Simulation summary

We ran DFT-LDA on tetragonal Ti-Pt-Ga compound Ti2Pt3Ga (space group P4/mmm) and found that its calculated band gap is 0.00 eV.
When MgCd2Zn3Te6 (space group P3m1) is calculated with HSE, the calculated band gap is 1.78 eV.